First-principles data

Calculations on Ti<sub>2</sub>Zn<sub>2</sub>Al in Cmmm with r2SCAN meta-GGA yield a Ti magnetic moment of 0.68 μB. Calculations on Hf<sub>2</sub>Fe<sub>3</sub>Co in R-3m with r2SCAN meta-GGA yield a Hf magnetic moment of -0.47 μB, a Fe magnetic moment of 2.51 μB and a Co magnetic moment of 1.67 μB. With r2SCAN meta-GGA, we obtain for Hf<sub>2</sub>RuGa<sub>2</sub> in P4/mbm a Ru magnetic moment of 0.34 μB. Calculations on LiPa2O5 in C2/c with r2SCAN meta-GGA yield a Pa magnetic moment of 0.39 μB.